Calculated properties

According to r2SCAN meta-GGA, monoclinic Na3NbO4 (P2/c) has a shear modulus G of 50.5 GPa and an E of 124 GPa. At the r2SCAN meta-GGA level, tetragonal GaO(OH) (I41md) shows a ρ of 4.58 g/cm³, a decomposition energy ΔEd (compound minus competing phases) of 99 meV/atom and a cohesive energy per atom of 4.34 eV atom⁻¹. In experiments on GaO(OH) (orthorhombic, Pnma), the density is 5.2 g/cm³.